With r2SCAN+rVV10, we obtain for a shorted capacitor of tetragonal (P4mm) BaTiO3 (001) between Pt(001) electrodes (17 cation planes thick, ending in TiO2, fcc Pt strained to fit the film, abrupt single-domain model, with Nb in place of all the outermost cations at its top interface, polarized toward the top interface, reached by spontaneous reversal from the opposite polarity, planes counted from the interface that the polarization points away from) (remark: not checked against measurements) a DOS(EF) of cation plane 13 of 0.00032 per eV per cation, a DOS(EF) of cation plane 14 of 1.8e-05 per eV per cation, a DOS(EF) of cation plane 15 of 0.0049 per eV per cation, a DOS(EF) of cation plane 16 of 0.0010 per eV per cation and a DOS(EF) of cation plane 17 of 0.090 per eV per cation.
With r2SCAN+rVV10, we obtain for a shorted capacitor of tetragonal (P4mm) PbZr0.5Ti0.5O3 (001) between V(001) electrodes (16 cation planes thick, ending in (Zr,Ti)O2 below and PbO above, ordered alloy, bcc V strained to fit the film, single domain, polarized away from the top interface, planes counted from the interface that the polarization points away from) (remark: not checked against measurements; the electrode is strained by up to 5.3%; an interface reacted) a DOS(EF) of cation plane 13 of 0.0047 per eV per cation, a DOS(EF) of cation plane 14 of 0.15 per eV per cation, a DOS(EF) of cation plane 15 of 0.013 per eV per cation and a DOS(EF) of cation plane 16 of 0.37 per eV per cation.
With r2SCAN+rVV10, we obtain for a shorted capacitor of tetragonal (P4mm) PbTiO3 (001) between RuO2-ended SrRuO3(001) electrodes (17 cation planes thick, ending in PbO, cubic perovskite SrRuO3 strained to fit the film, abrupt single-domain model, with Ca in place of all the outermost cations at its top interface, polarized toward the top interface, planes counted from the interface that the polarization points away from) (remark: not checked against measurements) a DOS(EF) of cation plane 13 of 4.1e-05 per eV per cation, a DOS(EF) of cation plane 14 of 0.00097 per eV per cation, a DOS(EF) of cation plane 15 of 0.0023 per eV per cation, a DOS(EF) of cation plane 16 of 0.031 per eV per cation and a DOS(EF) of cation plane 17 of 0.076 per eV per cation.